When HfCl4 adsorbed on a full inhibitor layer of butylphosphonic acid (bound by BuPO3H2 + OH* → PC4H10O3* + H2O; 3.4 per nm²) on amorphous SiO2 with 4.1×10¹⁴ OH/cm² (slab cell with a surface area of 1.45 nm²) is calculated with transition-state theory on rev-vdW-DF2//r2SCAN+rVV10 (remark: not checked against measurements; one patch of a glass that a learned potential made; the slab has a lower form; with estimated vibrations), the Arrhenius E_des for intact molecular desorption at 250 °C is 1.56 eV, the log10[k_des,mol (s⁻¹)] at 150 °C is -1.5, the log10[k_des,mol (s⁻¹)] at 250 °C is 2.1 and the log10[k_des,mol (s⁻¹)] at 350 °C is 4.5.